Computed values

cleavage of the Si-N bond in Si(NH<sub>2</sub>)<sub>2</sub>(OH)-NHSiH<sub>3</sub> (Si3N4 cluster model) by aqueous HF in the presence of acetic acid, associative mechanism, 3 additional explicit waters, preformed etchant complex at 1 mol/L / ωB97M-V/SMD//B3LYP-D4 (remark: this method missed its lab check; probably overstates the barrier, as another protonated group would leave first; ωB97M-V's Si-N barriers are far below those from measured etch rates) / maximum Gibbs energy rise from the reactants or any minimum to a later transition state at 25 °C: 25.8 kJ/mol / log10(k<sub>Eyring</sub>/s⁻¹) per bond at 25 °C with 1 mol/L pre-associated etchant: 8.3
Ti–O bond cleavage in Ti(OH)<sub>3</sub>-OTi(OH)<sub>3</sub> (a cluster model of TiO<sub>2</sub>) by OH⁻ in aqueous solution, 4 more waters included explicitly, 1 mol dm⁻³ etchant, proceeds by hydrolysis / ωB97M-V/SMD//B3LYP-D4 (remark: this method missed its lab check; the metal has fewer neighbors than in many solids, so may react far more easily than its film; the metal may hold too few waters; ωB97M-V's barriers on metals are below measured ones; forms with a further bridge, which can be much lower, were left out) / maximum Gibbs energy rise from the reactants or any minimum to a later transition state at 25 °C: 37.7 kJ/mol / log10 of the pseudo-first-order Eyring rate constant per bond in s⁻¹ at 25 °C and 1 mol/L etchant: 6.2